DFT results

Sr3Ce(CO3)3(PO4) (R3m); r2SCAN+U; nearest neighbours (C–O): 1.28 Å; nearest neighbours (P–O): 1.53 Å; nearest neighbours (Ce–O): 2.39 Å; nearest neighbours (Sr–O): 2.50 Å
monoclinic As$_{3}$Fe$_{2}$Se (Pm, monoclinic); r2SCAN; plasma frequency: 2.11 eV; rms Fermi velocity: 3.74 ×10⁵ m/s; resistivity times mean free path: 43.8 ×10⁻¹⁶ Ω m²; lowest plasma frequency: 1.14 eV; highest plasma frequency: 3.17 eV; resistivity times mean free path along best axis: 19.7 ×10⁻¹⁶ Ω m²
monoclinic BGdO$_{3}$ (C2/c, monoclinic); r2SCAN shifted to the HSE06 gap; refractive index at long wavelengths: 1.79; electronic permittivity: 3.21; refractive index at 589 nm: 1.81; birefringence at long wavelengths: 0.009; birefringence at 589 nm: 0.008; Abbe number: 72; vs experimental value: BGdO3 (phase not stated): refractive index = 1.822 (at 589 nm, middle principal value)
orthorhombic AlTiZn (Imma, orthorhombic); r2SCAN; states at the Fermi level per eV per atom of its element (Ti 3d): 0.97; states at the Fermi level per eV per atom of its element (Zn 3d): 0.014; states at the Fermi level per eV per atom of its element (Al 3p): 0.15